{"formula": "HfO2", "sg": "Pca21, No. 29", "case": "tungsten at the hafnium position (W_{Hf}), charge -1, spin 3/2, about C1 symmetry, nucleus: Hf with 7 O at 2.05 to 2.22 Å, 3.4 Å from the atom with the most spin", "xc": "r2SCAN on HSE06 geometries", "remark": "hardly checked against measurements for such a metal; the electron may be partly the host's own; the isotropic part lacks core polarization", "A_iso(¹⁷⁷Hf) [MHz]": 9.10, "¹⁷⁷Hf anisotropic hyperfine parameter b (A∥ = a + 2b) [MHz]": -0.21}
{"formula": "HfSiO4", "sg": "I41/amd", "case": "Si on Hf's site next to interstitial H, charge 0, spin 1/2, about C1 symmetry, nucleus: Hf with 8 O at 2.07 to 2.27 Å, 6.97 Å from the atom with the most spin", "xc": "PBEsol on HSE06 geometries", "remark": "this charge is never the stable one; the isotropic part lacks core polarization", "A_iso(¹⁷⁷Hf) [MHz]": 3.01, "¹⁷⁷Hf anisotropic hyperfine parameter b (A∥ = a + 2b) [MHz]": 0.17}